DFT results

According to DD-r2SCAN, B on the Al site paired with O on the N site (BAl–ON) in 2H-aluminium nitride (global-minimum configuration found for each charge state) (remark: not checked against measurements) has a P_min (q = 0), lowest principal value of the elastic dipole tensor Pij (P > 0 for expansion) of -13.6 eV, an intermediate eigenvalue of the elastic dipole tensor in charge state 0 (positive for lattice expansion) of -11.4 eV and a highest principal component of the elastic dipole tensor, P_max (charge state 0, positive for expansion of the host) of 2.4 eV.
According to DFT-r2SCAN, an interstitial C atom (C_{i}) in cubic scandium sesquioxide (space group Ia-3, cubic) (lowest-energy structure on the migration pathway) (remark: a rival form or path lies close; not checked against measurements) has a lowest principal elastic dipole moment at charge +4 and EF = Ev (positive sign: defect expands the lattice) of 15.3 eV, an intermediate principal value of the elastic dipole tensor (positive = expansive) for charge state +4, Fermi level at the VBM of 20.1 eV and a P_max(q = +4, EF = E_VBM), largest eigenvalue of the elastic dipole tensor (positive = expansion) of 22.6 eV.
According to DFT-HSE06, W on the Hf site paired with an interstitial H atom (W_{Hf}–H_{i}) in monoclinic hafnium(IV) oxide (global-minimum configuration found for each charge state) (remark: the supercell may bias an open shell's anisotropy; not checked against measurements) has a lowest principal elastic dipole moment at charge -1 and EF = Ev (positive sign: defect expands the lattice) of -1.3 eV, an intermediate principal value of the elastic dipole tensor (positive = expansive) for charge state -1, Fermi level at the VBM of 1.8 eV and a P_max(q = -1, EF = E_VBM), largest eigenvalue of the elastic dipole tensor (positive = expansion) of 7.9 eV.
According to DFT-r2SCAN, Fe on the Si site (FeSi) in sinoite (disilicon dinitride oxide) (global-minimum configuration found for each charge state) (remark: the supercell may bias an open shell's anisotropy; not checked against measurements) has a lowest principal elastic dipole moment at charge -1 and EF = Ev (positive sign: defect expands the lattice) of 6.9 eV, an intermediate principal value of the elastic dipole tensor (positive = expansive) for charge state -1, Fermi level at the VBM of 10.8 eV and a P_max(q = -1, EF = E_VBM), largest eigenvalue of the elastic dipole tensor (positive = expansion) of 13.2 eV.
According to DD-r2SCAN, a gallium–phosphorus divacancy (VGa–VP) in zinc-blende gallium monophosphide (global-minimum configuration found for each charge state) (remark: not checked against measurements) has a lowest principal elastic dipole moment at charge -2 and EF = Ev (positive sign: defect expands the lattice) of -18.2 eV, an intermediate principal value of the elastic dipole tensor (positive = expansive) for charge state -2, Fermi level at the VBM of -9.1 eV and a P_max(q = -2, EF = E_VBM), largest eigenvalue of the elastic dipole tensor (positive = expansion) of -8.3 eV.
At the DFT-PBEsol level, Ru on Co's site in B20 CoSi (space group P213) (remark: not checked against measurements) shows a P_min, lowest principal value of the elastic dipole tensor Pij (P > 0 for expansion) of 8.3 eV, a median of the three elastic dipole tensor eigenvalues (positive when the crystal tends to expand) of 8.3 eV and a largest principal value of the elastic dipole tensor (positive for lattice expansion) of 8.6 eV.
According to DFT-HSE06, F on O's site next to N on O's site in θ-Al2O3 (space group C2/m) (in its lowest form at each charge) (remark: the supercell may bias an open shell's anisotropy; not checked against measurements) has a lowest principal elastic dipole moment at charge +1 and EF = Ev (positive sign: defect expands the lattice) of 2.2 eV, an intermediate principal value of the elastic dipole tensor (positive = expansive) for charge state +1, Fermi level at the VBM of 5.2 eV and a P_max(q = +1, EF = E_VBM), largest eigenvalue of the elastic dipole tensor (positive = expansion) of 8.3 eV.
At the DFT-HSE06 level, B on the Si site paired with P on the Si site (BSi–PSi) in 4H-carborundum (global-minimum configuration found for each charge state) (remark: not checked against measurements) shows a P_min (q = 0), lowest principal value of the elastic dipole tensor Pij (P > 0 for expansion) of -13.7 eV, an intermediate eigenvalue of the elastic dipole tensor in charge state 0 (positive for lattice expansion) of -13.3 eV and a highest principal component of the elastic dipole tensor, P_max (charge state 0, positive for expansion of the host) of -12.7 eV.
According to RPBE, Pt at a substitutional site (PtRu) in hexagonal close-packed elemental ruthenium (remark: the same calculation in PBEsol missed its lab check) has a P_min, lowest principal value of the elastic dipole tensor Pij (P > 0 for expansion) of 2.8 eV, a median of the three elastic dipole tensor eigenvalues (positive when the crystal tends to expand) of 2.8 eV and a largest principal value of the elastic dipole tensor (positive for lattice expansion) of 3.7 eV.
At the DD-r2SCAN level, Zn on Si's site in zinc-blende SiGe (space group F-43m) (an ordered alloy, in its lowest form at each charge) (remark: not checked against measurements) shows a P_min (q = 0), lowest principal value of the elastic dipole tensor Pij (P > 0 for expansion) of -0.9 eV, an intermediate eigenvalue of the elastic dipole tensor in charge state 0 (positive for lattice expansion) of -0.9 eV and a highest principal component of the elastic dipole tensor, P_max (charge state 0, positive for expansion of the host) of 6.9 eV.
According to DFT-r2SCAN, Al on La's site in hexagonal La2O3 (space group P-3m1) (in its lowest form at each charge) (remark: not checked against measurements) has a P_min (q = 0), lowest principal value of the elastic dipole tensor Pij (P > 0 for expansion) of -10.6 eV, an intermediate eigenvalue of the elastic dipole tensor in charge state 0 (positive for lattice expansion) of -10.6 eV and a highest principal component of the elastic dipole tensor, P_max (charge state 0, positive for expansion of the host) of 1.2 eV.
At the DFT-HSE06 level, Mg on In's site next to a vacancy of O in bixbyite In2O3 (space group Ia-3) (in its lowest form at each charge) (remark: not checked against measurements) shows a lowest principal elastic dipole moment at charge +1 and EF = Ev (positive sign: defect expands the lattice) of -4.7 eV, an intermediate principal value of the elastic dipole tensor (positive = expansive) for charge state +1, Fermi level at the VBM of -1.1 eV and a P_max(q = +1, EF = E_VBM), largest eigenvalue of the elastic dipole tensor (positive = expansion) of -0.1 eV.
At the DFT-r2SCAN level, an interstitial H atom paired with an interstitial N atom (H_{i}–N_{i}) in diamond cubic elemental silicon (space group Fd-3m, cubic) (global-minimum configuration found for each charge state) shows a P_min (q = 0), lowest principal value of the elastic dipole tensor Pij (P > 0 for expansion) of 2.6 eV, an intermediate eigenvalue of the elastic dipole tensor in charge state 0 (positive for lattice expansion) of 2.9 eV and a highest principal component of the elastic dipole tensor, P_max (charge state 0, positive for expansion of the host) of 19.7 eV.
At the DD-r2SCAN level, Au on the Ga site (AuGa) in beta-gallium sesquioxide (space group C2/m, monoclinic) (global-minimum configuration found for each charge state) (remark: the supercell may bias an open shell's anisotropy; not checked against measurements) shows a lowest principal elastic dipole moment at charge +1 and EF = Ev (positive sign: defect expands the lattice) of 4.2 eV, an intermediate principal value of the elastic dipole tensor (positive = expansive) for charge state +1, Fermi level at the VBM of 6.3 eV and a P_max(q = +1, EF = E_VBM), largest eigenvalue of the elastic dipole tensor (positive = expansion) of 12.4 eV.
According to DFT-HSE06, P on the N site paired with P on the N site (PN–PN) in wurtzite gallium mononitride (global-minimum configuration found for each charge state) (remark: not checked against measurements) has a P_min (q = 0), lowest principal value of the elastic dipole tensor Pij (P > 0 for expansion) of 34.0 eV, an intermediate eigenvalue of the elastic dipole tensor in charge state 0 (positive for lattice expansion) of 35.2 eV and a highest principal component of the elastic dipole tensor, P_max (charge state 0, positive for expansion of the host) of 37.8 eV.
At the DD-r2SCAN level, an interstitial Ti atom (Ti_{i}) in beta-trisilicon tetranitride (space group P6_3/m, hexagonal) (global-minimum configuration found for each charge state) (remark: the supercell may bias an open shell's anisotropy; not checked against measurements) shows a lowest principal elastic dipole moment at charge +2 and EF = Ev (positive sign: defect expands the lattice) of 0.9 eV, an intermediate principal value of the elastic dipole tensor (positive = expansive) for charge state +2, Fermi level at the VBM of 6.6 eV and a P_max(q = +2, EF = E_VBM), largest eigenvalue of the elastic dipole tensor (positive = expansion) of 6.6 eV.
At the DD-r2SCAN level, B on the Ga site paired with an As vacancy defect (BGa–VAs) in cubic gallium monoarsenide (global-minimum configuration found for each charge state) shows a lowest principal elastic dipole moment at charge +1 and EF = Ev (positive sign: defect expands the lattice) of -20.5 eV, an intermediate principal value of the elastic dipole tensor (positive = expansive) for charge state +1, Fermi level at the VBM of -10.4 eV and a P_max(q = +1, EF = E_VBM), largest eigenvalue of the elastic dipole tensor (positive = expansion) of -1.8 eV.
At the DFT-r2SCAN level, Cr on the Zr site (CrZr) in baddeleyite (zirconium(IV) oxide) (global-minimum configuration found for each charge state) (remark: the supercell may bias an open shell's anisotropy; not checked against measurements) shows a lowest principal elastic dipole moment at charge -2 and EF = Ev (positive sign: defect expands the lattice) of -1.0 eV, an intermediate principal value of the elastic dipole tensor (positive = expansive) for charge state -2, Fermi level at the VBM of 3.7 eV and a P_max(q = -2, EF = E_VBM), largest eigenvalue of the elastic dipole tensor (positive = expansion) of 9.2 eV.
According to DD-r2SCAN, B on Si's site next to F on O's site in alpha-quartz SiO2 (space group P3221) (in its lowest form at each charge) (remark: not checked against measurements) has a P_min (q = 0), lowest principal value of the elastic dipole tensor Pij (P > 0 for expansion) of -4.0 eV, an intermediate eigenvalue of the elastic dipole tensor in charge state 0 (positive for lattice expansion) of -2.8 eV and a highest principal component of the elastic dipole tensor, P_max (charge state 0, positive for expansion of the host) of 2.3 eV.
According to DFT-r2SCAN, Ag on Nb's site next to a vacancy of Nb in Nb (space group Im-3m) (in the lowest form on its migration path) (remark: a rival form or path lies close; the same calculation in PBEsol missed its lab check) has a P_min, lowest principal value of the elastic dipole tensor Pij (P > 0 for expansion) of -10.1 eV, a median of the three elastic dipole tensor eigenvalues (positive when the crystal tends to expand) of -10.1 eV and a largest principal value of the elastic dipole tensor (positive for lattice expansion) of -7.7 eV.
According to DD-r2SCAN, W on the Ga site (WGa) in indium gallium zinc oxide (space group P2/m, monoclinic) (cations ordered, energetically most favourable configuration at each charge) (remark: the supercell may bias an open shell's anisotropy; not checked against measurements) has a lowest principal elastic dipole moment at charge +2 and EF = Ev (positive sign: defect expands the lattice) of 7.1 eV, an intermediate principal value of the elastic dipole tensor (positive = expansive) for charge state +2, Fermi level at the VBM of 8.4 eV and a P_max(q = +2, EF = E_VBM), largest eigenvalue of the elastic dipole tensor (positive = expansion) of 18.4 eV.
According to RPBE, Ga on Ir's site next to a vacancy of Ir in fcc Ir (space group Fm-3m) (in the lowest form on its migration path) (remark: the same calculation in PBEsol missed its lab check) has a P_min, lowest principal value of the elastic dipole tensor Pij (P > 0 for expansion) of -10.8 eV, a median of the three elastic dipole tensor eigenvalues (positive when the crystal tends to expand) of -10.0 eV and a largest principal value of the elastic dipole tensor (positive for lattice expansion) of -9.0 eV.
At the DFT-r2SCAN level, S on Ti's site in alpha-Ti (space group P63/mmc) (remark: the same calculation in PBEsol missed its lab check) shows a P_min, lowest principal value of the elastic dipole tensor Pij (P > 0 for expansion) of -15.6 eV, a median of the three elastic dipole tensor eigenvalues (positive when the crystal tends to expand) of -9.6 eV and a largest principal value of the elastic dipole tensor (positive for lattice expansion) of 8.5 eV.
At the DFT-PBEsol level, P on the Si site paired with a Si vacancy defect (PSi–VSi) in B31 nickel monosilicide (lowest-energy structure on the migration pathway) (remark: a rival form or path lies close; not checked against measurements) shows a P_min, lowest principal value of the elastic dipole tensor Pij (P > 0 for expansion) of -9.3 eV, a median of the three elastic dipole tensor eigenvalues (positive when the crystal tends to expand) of -7.2 eV and a largest principal value of the elastic dipole tensor (positive for lattice expansion) of -3.5 eV.
According to DFT-HSE06, C on the B site paired with a N vacancy defect (CB–VN) in c-boron nitride (global-minimum configuration found for each charge state) (remark: not checked against measurements) has a lowest principal elastic dipole moment at charge +1 and EF = Ev (positive sign: defect expands the lattice) of -10.2 eV, an intermediate principal value of the elastic dipole tensor (positive = expansive) for charge state +1, Fermi level at the VBM of -10.2 eV and a P_max(q = +1, EF = E_VBM), largest eigenvalue of the elastic dipole tensor (positive = expansion) of 7.8 eV.
According to DFT-r2SCAN, a Cu vacancy defect (VCu) in θ-copper dialuminide (space group I4/mcm, tetragonal) (remark: not checked against measurements) has a P_min, lowest principal value of the elastic dipole tensor Pij (P > 0 for expansion) of -4.7 eV, a median of the three elastic dipole tensor eigenvalues (positive when the crystal tends to expand) of -3.9 eV and a largest principal value of the elastic dipole tensor (positive for lattice expansion) of -3.9 eV.
According to DFT-PBEsol, Na on the Zn site paired with a Zn vacancy defect (NaZn–VZn) in wurtzite zinc monoxide (lowest-energy structure on the migration pathway) (remark: the pair may not be bound; a rival form or path lies close; not checked against measurements) has a lowest principal elastic dipole moment at charge -3 and EF = Ev (positive sign: defect expands the lattice) of 5.5 eV, an intermediate principal value of the elastic dipole tensor (positive = expansive) for charge state -3, Fermi level at the VBM of 5.6 eV and a P_max(q = -3, EF = E_VBM), largest eigenvalue of the elastic dipole tensor (positive = expansion) of 5.9 eV.
At the DD-r2SCAN level, an interstitial H atom paired with an interstitial H atom (H_{i}–H_{i}) in hafnium zirconate (space group Pc, monoclinic) (ordered alloy, lowest-energy configuration for each charge state) (remark: the pair may not be bound; not checked against measurements) shows a lowest principal elastic dipole moment at charge +2 and EF = Ev (positive sign: defect expands the lattice) of -1.1 eV, an intermediate principal value of the elastic dipole tensor (positive = expansive) for charge state +2, Fermi level at the VBM of 8.1 eV and a P_max(q = +2, EF = E_VBM), largest eigenvalue of the elastic dipole tensor (positive = expansion) of 9.1 eV.
According to DD-r2SCAN, Zn on the Cu site (ZnCu) in cuprite (red copper oxide) (global-minimum configuration found for each charge state) (remark: not checked against measurements) has a lowest principal elastic dipole moment at charge -1 and EF = Ev (positive sign: defect expands the lattice) of 1.1 eV, an intermediate principal value of the elastic dipole tensor (positive = expansive) for charge state -1, Fermi level at the VBM of 1.7 eV and a P_max(q = -1, EF = E_VBM), largest eigenvalue of the elastic dipole tensor (positive = expansion) of 3.5 eV.
At the DD-r2SCAN level, an interstitial H atom (H_{i}) in cubic yttrium sesquioxide (space group Ia-3, cubic) (global-minimum configuration found for each charge state) (remark: not checked against measurements) shows a lowest principal elastic dipole moment at charge +1 and EF = Ev (positive sign: defect expands the lattice) of 0.2 eV, an intermediate principal value of the elastic dipole tensor (positive = expansive) for charge state +1, Fermi level at the VBM of 2.3 eV and a P_max(q = +1, EF = E_VBM), largest eigenvalue of the elastic dipole tensor (positive = expansion) of 4.7 eV.
At the DFT-r2SCAN level, an O vacancy defect (VO) in zirconium(IV) silicate (space group I4_1/amd, tetragonal) (global-minimum configuration found for each charge state) (remark: the supercell may bias an open shell's anisotropy; not checked against measurements) shows a lowest principal elastic dipole moment at charge -1 and EF = Ev (positive sign: defect expands the lattice) of -5.1 eV, an intermediate principal value of the elastic dipole tensor (positive = expansive) for charge state -1, Fermi level at the VBM of 1.0 eV and a P_max(q = -1, EF = E_VBM), largest eigenvalue of the elastic dipole tensor (positive = expansion) of 3.4 eV.
According to DFT-PBEsol, an interstitial C atom (C_{i}) in rutile germanium(IV) oxide (lowest-energy structure on the migration pathway) (remark: not checked against measurements) has a lowest principal elastic dipole moment at charge +4 and EF = Ev (positive sign: defect expands the lattice) of 10.5 eV, an intermediate principal value of the elastic dipole tensor (positive = expansive) for charge state +4, Fermi level at the VBM of 15.8 eV and a P_max(q = +4, EF = E_VBM), largest eigenvalue of the elastic dipole tensor (positive = expansion) of 33.4 eV.